Calculated properties

Task: estimate the ωB97M-V//ωB97X-D3(BJ) result for ZnCl(OCH2CF3) → Zn(OCH2CF3) + Cl (gas phase) (remark: not checked against measurements).
Answer: bond strength (BDE, 0 K) 4.47 eV